Within PBEsol on HSE06 geometries, Hf on Al's site next to S on N's site in wurtzite AlN (P63mc) (charge 0, spin 1, about C3v symmetry, nucleus: Al with 4 N at 1.84 to 1.91 Å, 3.2 Å from the atom with the most spin, mean of 6 alike) (remark: the sign means little, as η is near 1) is found to have a ²⁷Al quadrupolar coupling constant of -3.28 MHz.